r2SCAN with HSE06 band edges predicts that Ru on C's site in Si2CN4 in Aea2 (with the pure elements as reservoirs) (remark: not converged with the cell's size; not checked against measurements) has a defect formation energy E^f for a mid-gap Fermi level of 4.93 eV and a stable charge state q at midgap E_F of -1 e.
hybrid DFT (HSE06) predicts that vanadium on the hafnium site in CdI2-type hafnium disulfide (Δμ_i = 0 for all elements, relative to the elemental phases) (remark: a hybrid suits this metal reservoir poorly; not checked against measurements) has a defect formation energy E^f for a mid-gap Fermi level of 1.98 eV, a stable charge state q at midgap E_F of -1 e, a defect formation energy at the valence band maximum (q = 0) of 2.52 eV, a defect formation energy at the valence band maximum (q = -1) of 2.91 eV and a defect formation energy at the valence band maximum (q = -2) of 4.68 eV.
r2SCAN with HSE06 band edges gives yttrium on the zinc site (YZn) in S3SeZn4 in P-43m (ordered compound, μ_i set to the pure elements) (remark: not checked against measurements) a defect formation energy E^f for a mid-gap Fermi level of -1.91 eV and a stable charge state q at midgap E_F of 1 e.
hybrid DFT (HSE06) gives platinum on the magnesium site (PtMg) in MgSe8Zn7 in F-43m (ordered compound, μ_i set to the pure elements) (remark: a hybrid suits this metal reservoir poorly; not checked against measurements) a defect formation energy E^f for a mid-gap Fermi level of 3.78 eV, a stable charge state q at midgap E_F of 0.00 e, a defect formation energy at the valence band maximum (q = +1) of 3.07 eV, a defect formation energy at the valence band maximum (q = 0) of 3.78 eV, a defect formation energy at the valence band maximum (q = -1) of 5.51 eV and a defect formation energy at the valence band maximum (q = -2) of 8.00 eV.
hybrid DFT (HSE06) predicts that carbon on the phosphorus site (CP) in AlGa3P4 in P-43m (ordered compound, μ_i set to the pure elements) (remark: not checked against measurements) has a defect formation energy E^f for a mid-gap Fermi level of 2.34 eV, a stable charge state q at midgap E_F of -1 e and a defect formation energy at the valence band maximum (q = -1) of 3.48 eV.
r2SCAN with HSE06 band edges gives silver on the aluminum site (AgAl) in Al3N4Y in Cm (alloy with ordered site occupancy, 2a crystallographic site with 4 adjacent nitrogen atoms, 1.96 Å away on average, μ_i set to the energy per atom of each pure element) (remark: not checked against measurements) a defect formation energy E^f for a mid-gap Fermi level of 5.31 eV and a stable charge state q at midgap E_F of -2 e.
r2SCAN with HSE06 band edges predicts that interstitial Zn in InAlP2 in P-4m2 (with the pure elements as reservoirs) (remark: a lower state may be missing; not checked against measurements) has a defect formation energy E^f for a mid-gap Fermi level of 1.89 eV and a stable charge state q at midgap E_F of 2 e.
rev-vdW-DF2 with HSE06 band edges gives B on Se's site in orthorhombic Sb2Se3 in Pnma (on the 4c site with 5 Sb neighbours at a mean 3.00 Å, with the pure elements as reservoirs) (remark: not checked against measurements) a defect formation energy E^f for a mid-gap Fermi level of 1.92 eV and a stable charge state q at midgap E_F of 3 e.
r2SCAN with HSE06 band edges predicts that La on Al's site in InAl3As4 in P-43m (an ordered alloy, with the pure elements as reservoirs) (remark: not converged with the cell's size; not checked against measurements) has a defect formation energy E^f for a mid-gap Fermi level of -0.06 eV and a stable charge state q at midgap E_F of 0.00 e.
hybrid DFT (HSE06) gives lithium on the aluminum site (LiAl) in Al7GaN8 in Cm (alloy with ordered site occupancy, 2a crystallographic site with 4 adjacent nitrogen atoms, 1.90 Å away on average, μ_i set to the energy per atom of each pure element) (remark: a lower state may be missing; not checked against measurements) a defect formation energy E^f for a mid-gap Fermi level of 4.05 eV, a stable charge state q at midgap E_F of -2 e, a defect formation energy at the valence band maximum (q = -1) of 7.54 eV and a defect formation energy at the valence band maximum (q = -2) of 9.28 eV.
rev-vdW-DF2 with HSE06 band edges predicts that cadmium on the boron site (CdB) in zinc blende boron phosphide in F-43m (Δμ_i = 0 for all elements, relative to the elemental phases) (remark: not converged with the cell's size; not checked against measurements) has a defect formation energy E^f for a mid-gap Fermi level of 5.28 eV and a stable charge state q at midgap E_F of -1 e.
r2SCAN with HSE06 band edges predicts that Gd on Y's site in YAG (Y3Al5O12) in Ia-3d (with the pure elements as reservoirs) (remark: the guest's 4f shell is frozen; not checked against measurements) has a defect formation energy E^f for a mid-gap Fermi level of 0.29 eV and a stable charge state q at midgap E_F of 0.00 e.
r2SCAN with HSE06 band edges predicts that carbon on the phosphorus site (CP) in Al3InP4 in P-43m (ordered compound, μ_i set to the pure elements) (remark: not checked against measurements) has a defect formation energy E^f for a mid-gap Fermi level of 2.35 eV and a stable charge state q at midgap E_F of -1 e.
rev-vdW-DF2 with HSE06 band edges gives a cobalt interstitial defect (Co_i) in tetragonal hafnium oxide (Δμ_i = 0 for all elements, relative to the elemental phases) (remark: a lower state may be missing; not checked against measurements) a defect formation energy E^f for a mid-gap Fermi level of 3.41 eV and a stable charge state q at midgap E_F of 1 e.
rev-vdW-DF2 with HSE06 band edges predicts that Y on Mg's site in MgAl2O4 spinel in Fd-3m (with the pure elements as reservoirs) (remark: not checked against measurements) has a defect formation energy E^f for a mid-gap Fermi level of -0.32 eV and a stable charge state q at midgap E_F of 1 e.
rev-vdW-DF2 with HSE06 band edges gives bromine on the sulfur site (BrS) in galena (lead sulfide) in Fm-3m (Δμ_i = 0 for all elements, relative to the elemental phases) (remark: not checked against measurements) a defect formation energy E^f for a mid-gap Fermi level of -0.06 eV and a stable charge state q at midgap E_F of 1 e.